{"compound": "Mg2Rh", "space_group": "P-62m", "system": "(10-10) surface, 6.5 Å film", "method": "rev-vdW-DF2", "electronic density of states near the Fermi level (within about 0.2 eV) [states/eV per atom]": 0.460}
{"compound": "MgSc3Fe2", "space_group": "P4/mmm", "method": "DFT (PBEsol)", "electronic density of states near the Fermi level (within about 0.2 eV) [states/eV per atom]": 1.008}